TiPdGe in No. 189; r²SCAN; density of electronic states at εF: 0.36 per eV per atom
FeCo₂Ir in No. 123; r²SCAN; density of electronic states at εF: 0.70 per eV per atom
Sr3PdSn3Bi2 in P-62m; r²SCAN+rVV10; density of electronic states at εF: 0.43 per eV per atom
BaPdSnBi in No. 63; r²SCAN+rVV10; density of electronic states at εF: 0.37 per eV per atom
Ni3PdN in Pm-3m; r²SCAN; density of electronic states at εF: 1.20 per eV per atom
Rb₂CaNpO₆ in No. 225; r²SCAN; density of electronic states at εF: 0.91 per eV per atom
La₂Ir₃AgGa₄ in No. 115; r²SCAN; density of electronic states at εF: 0.80 per eV per atom
Sc₂ZnSb in No. 38; r²SCAN; density of electronic states at εF: 0.67 per eV per atom
Pd3B in P6322; r²SCAN; density of electronic states at εF: 0.34 per eV per atom
SrPdPtAl₅ in No. 44; r²SCAN; density of electronic states at εF: 0.29 per eV per atom
ThNiSi₃ in No. 65; r²SCAN; density of electronic states at εF: 0.29 per eV per atom
ScMgAg in No. 189; r²SCAN; density of electronic states at εF: 0.84 per eV per atom